Calculations on a Si dangling bond back-bonded to three Si atoms near the Si$_2$N$_2$O/Si(001) interface (distance from interface 2 into the Si: 1.0 Å) with hybrid DFT (HSE06) (remark: one site in one model; this method failed its lab check) yield a transition level above valence band of Si (0/-1) of 0.93 eV.